With RPBE on r²SCAN geometries, we obtain for vacancy-mediated Ti diffusion in RuSi (space group #221) (on Si's site, paired with a vacancy of Si) (remark: the same calculation in r2SCAN missed its lab check) an activation energy of diffusion at a fixed vacancy concentration of 3.45 eV.
Calculations on a Fe–B defect pair (FeGa–BGa) in hexagonal GaN (charge 0, spin 5/2, about C1 symmetry, nucleus: Fe with 4 N at 1.95 to 2.02 Å, part of the defect and with the most spin) with r²SCAN on HSE06 geometries (remark: transition-metal guests' couplings missed their lab check; the orbital term is left out, and may be large) yield an isotropic ⁵⁷Fe hyperfine coupling constant A_iso of -10.7 MHz and an axial component T of the ⁵⁷Fe hyperfine tensor (A∥ = a_iso + 2T) of -0.17 MHz.
Calculations on Gd on Ga's site in GaAl3P4 (space group P-43m) (an ordered alloy) with HSE06 yield a closest gadolinium–phosphorus distance, charge state 0 of 2.65 Å and a Δr(Gd) from the lattice site, q = 0 of 0.04 Å.
Calculations on thermal ALD of ScSi on Sc/Si-terminated ScSi(010) (axes c < a < b) from ScBr3, then SiCl4, then H2 (doses: 10 Pa for 2 s then 100 Pa for 10 s then 100 Pa for 10 s, with 5 s purges) with a mean-field microkinetic model on rev-vdW-DF2 (worse than guessing on published processes) (remark: this model missed its lab check; the model has no silicide that is richer in Si; saturation is unsure, as dense layers rebuild the surface; no growth of ScSi; that may be false, as this functional puts deposition too far uphill) yield a net Sc gain per ALD cycle at a substrate temperature of 400 °C of 0.00 atoms/nm².
With r²SCAN on r²SCAN+rVV10 geometries, we obtain for an S atom (bonded to 3 O and C) of intact adsorbed MeSO3H on adsorbate-free W (110) facet (coverage 0.88 per nm²) (remark: at best metastable, as a reacted form is lower) a Bader charge on S in the ground state of 3.15 e, a Bader charge on core-ionised S, counting the hole's positive charge of 2.27 e and an adsorbate's uptake of Bader electrons in response to core ionisation (overstates the charge transfer) of 0.52.
Calculations on the gas-phase ion-pair formation e⁻ + MgPhCl → MgPh⁺ + Cl⁻ + e⁻ with r²SCAN-D4//ωB97X-D3(BJ) (remark: not checked against measurements) yield a 0 K thermochemical limit for the reaction of 7.88 eV.
With HISS, we obtain for W replacing Al (WAl) in w-AlN (net spin 0 μB at charge +3 and 1 μB at charge +2) (remark: such barriers missed their lab check, and real ones can be far lower) a classical hole trapping barrier from configuration-coordinate potential energy curves, defect charge +2 before capture of 0.31 eV and a Marcus hole-capture barrier, q = +2 of 0.30 eV.
With PBEsol ΔSCF on r²SCAN+rVV10 geometries, we obtain for a Si atom (in H5Si2; bonded to 3 H and Si) of reacted Si2H6 (split into H5Si2 (on Hf and O) and H (on Hf)) on bare monoclinic HfO2(001) (coverage 0.95 per nm²) (remark: not checked against measurements; the surface is metastable, as it has a lower form; other products may be lower) a Si 2p3/2 binding energy minus that of Si bonded to 3 H and Si in gaseous Si2H6 of -0.58 eV.
With harmonic transition-state theory on rev-vdW-DF2, we obtain for CH3C(CH)NH2(ads) → CH3C(C)NH2(ads) + H(ads) on CoSi2(110) with mixed Co/Si termination (remark: this method missed its lab check on barriers) a log10 of the rate constant of the forward reaction in s⁻¹ at 200 °C of 2.3, a log10 of the rate constant of the forward reaction in s⁻¹ at 300 °C of 4.6, a log10 of the rate constant of the forward reaction in s⁻¹ at 400 °C of 6.2 and a lg(k_rev/s⁻¹) at 300 °C, site-normalised, unit coverages of 6.4.
Calculations on an ordered monolayer of the alcohol C10H5F17O (R-OH → RO* + ½ H2, R = 1H,1H,2H,2H-perfluorodecyl) on Rh(111) (clean surface) (2.3 molecules per nm², 1 per cell) with BEEF-vdW on rev-vdW-DF2 geometries (remark: this kind of calculation missed its lab check; such changes were mostly too negative) yield an overlayer-induced change in work function ΔW of 0.06 eV.
Calculations on one H2 molecule in HfAl2O5 with an amorphous structure (at one cell's bottleneck, centred 1.61 Å from the nearest atom of the undisturbed glass, closest contact H to O 1.74 Å) with rev-vdW-DF2 on r²SCAN+rVV10 geometries (remark: not checked against measurements; a learned potential made the glass; bonds of the glass change; for the intact gas, which may also react with the glass; one of the path's saddles is unconfirmed, so the barrier may be too low) yield a permeation activation energy EP (maximum along the most favorable pathway through the glass, measured from the free gas) of 2.26 eV and a percolation barrier for diffusion through the glass, measured from the deepest site of 1.97 eV.
Calculations on the reaction Ni(EtCp)2(g) + 2 CH3OH(g) → Ni(s) + 2 HCHO(g) + 7 C2H2(g) + 4 H2(g) with rev-vdW-DF2 (remark: this method missed its lab check, putting depositions too far uphill) yield a ΔE_elec of reaction of 18.73 eV, a ΔG_rxn (200 °C, each gas at 1 bar) of 10.02 eV, a ΔG_rxn (300 °C, each gas at 1 bar) of 8.54 eV and a ΔG_rxn (400 °C, each gas at 1 bar) of 7.04 eV.
With HSE06 on r²SCAN geometries, we obtain for bulk AlSb (F-43m) in which Si substitutes for 6.25% of the Sb (N_Si = 1.1×10²¹ cm⁻³) (periodic array of neutral dopants, at the undoped r2SCAN+rVV10 lattice, no spin-orbit coupling) (remark: this method missed its lab check) a hole Drude effective mass of 0.436 m_e and an unscreened Drude plasma energy of 1.84 eV.
Calculations on an N atom (in C16H41N4Ta; bonded to H, 2 C and Ta; donating an H bond to O) of reacted Ta(NtBu)(NEt2)3 (turned into C16H41N4Ta (with H2 from the slab, on O)) on amorphous Al2O3 with 7.2 OH per nm² (coverage 0.45 per nm²) with r²SCAN ΔSCF on r²SCAN+rVV10 geometries (remark: its lab check passed, but had no case like this; one small patch, and a learned potential made the glass; the surface is metastable, as it has a lower form; other products may be lower) yield a BE(N 1s) relative to E_vac of the surface prior to adsorption (single-line experimental calibration) of 404.21 eV.
Calculations on a S–O defect pair (SN–ON) in cubic BN (in its lowest form at each charge) with HSE06 (remark: the pair may not be bound; not checked against measurements) yield a minimum eigenvalue of the elastic dipole tensor P(q = +2), electron chemical potential at the VBM (positive for a defect that expands the host) of 23.8 eV, a median eigenvalue of Pij for q = +2 and EF = Ev (positive = lattice expansion) of 26.0 eV and a largest principal value of the elastic dipole tensor in charge state +2 with the Fermi level at the VBM (positive for lattice expansion) of 26.5 eV.
Calculations on the reaction Hf(CH3)3* + F* → Hf vacancy + HfF(CH3)3(g) at a top Hf atom (originally bonded to 6 F) on (-111) surface of HfF4 (1.78 nm² cell) with HSE06-D3(BJ)//r²SCAN+rVV10 (remark: not checked against measurements) yield an etch product desorption energy of 2.10 eV.